Simulation summary

An O atom (bonded to 2 In and 2 Zn; 3.61 Å from the defect) at interstitial H (charge -1; as a hydroxyl; nearest metals Ga at 2.5 Å, In at 2.7 Å, Zn at 3.0 Å, In at 3.4 Å and In at 3.5 Å) in amorphous InGaZnO4 (cooled at 270 K/ps) was studied in r²SCAN (remark: such values missed their lab check; a learned potential made the glass; it may ionize in a larger cell; metals trap two of the electrons, and in HSE06 such forms are almost never as stable as charge +1), where its quadrupole coupling C_Q of ¹⁷O equals -1.18 MHz and its field-gradient asymmetry η equals 0.67.
Within LAK on r2SCAN geometries, an O atom (bonded to 2 In, 1 Ga and 1 Zn; 3.73 Å from the defect) at an O vacancy holding two H (charge 0; as two H on metals; the missing O was bonded to 3 In; nearest metals In at 2.0 Å, In at 2.2 Å, In at 2.3 Å, Ga at 3.0 Å and Zn at 3.1 Å) in In-Ga-Zn oxide (amorphous, 4:2:3 metal atomic ratio) (remark: such values missed their lab check; a learned potential made the glass) is found to have a quadrupole coupling C_Q of ¹⁷O of -2.68 MHz.
An O atom (bonded to 2 In and 1 Ga; to 3 In and 1 Ga without the defect; 3.24 Å from the defect) at an O vacancy (charge 0; the missing O was bonded to 2 In and 1 Ga; nearest metals In at 1.6 Å, In at 1.8 Å, Ga at 2.2 Å, Ga at 3.6 Å and Ga at 3.7 Å) in amorphous In-Ga mixed oxide with a molar In-to-Ga ratio of 1:1 was studied in r²SCAN (remark: such values missed their lab check; a learned potential made the glass), where its quadrupole coupling C_Q of ¹⁷O equals 3.63 MHz and its field-gradient asymmetry η equals 0.46.
Within HSE06 on r2SCAN geometries, an O atom (bonded to 1 In, 1 Ga and 1 Zn; 2.07 Å from the defect) at interstitial H (charge +1; as a hydroxyl; nearest metals In at 2.6 Å, In at 2.8 Å, Ga at 2.8 Å, In at 2.9 Å and Ga at 3.1 Å) in In-Ga-Zn oxide (amorphous, 2:1:1 metal atomic ratio) (remark: such values missed their lab check; a learned potential made the glass) is found to have a quadrupole coupling C_Q of ¹⁷O of 3.31 MHz.
An O atom (bonded to 3 In; to 4 In without the defect; 2.81 Å from the defect) at an O vacancy holding two H (charge +2; as one H on metal and a hydroxyl; the missing O was bonded to 4 In; nearest metals In at 2.0 Å, In at 2.3 Å, In at 2.4 Å, In at 3.0 Å and In at 3.7 Å) in non-crystalline In2O3 was studied in r²SCAN (remark: such values missed their lab check; a learned potential made the glass), where its quadrupole coupling C_Q of ¹⁷O equals -3.35 MHz and its field-gradient asymmetry η equals 0.39.
Within HSE06 on r2SCAN geometries, an O atom (bonded to 4 Zn at 1.87 to 2.14 Å) in In-Ga-Zn oxide (amorphous, 1:1:4 metal atomic ratio) (quenched sample no. 1, free of defects) (remark: such values missed their lab check; a learned potential made the glass; the sign means little, as η is near 1) is found to have a quadrupole coupling C_Q of ¹⁷O of -3.34 MHz.
An O atom (bonded to 1 In, 2 Ga and 1 Zn at 1.94 to 2.10 Å) in In-Ga-Zn oxide (amorphous, 1:3:2 metal atomic ratio) (quenched sample no. 3, free of defects) was studied in HSE06 on r2SCAN geometries (remark: such values missed their lab check; a learned potential made the glass), where its quadrupole coupling C_Q of ¹⁷O equals -1.92 MHz.
Within r²SCAN, an O atom (bonded to 2 In and 1 Ga at 1.92 to 2.23 Å) in In-Ga-Zn oxide (amorphous, 10:1:1 metal atomic ratio) (quenched sample no. 3, free of defects) (remark: such values missed their lab check; a learned potential made the glass) is found to have a quadrupole coupling C_Q of ¹⁷O of 5.10 MHz and a field-gradient asymmetry η of 0.54.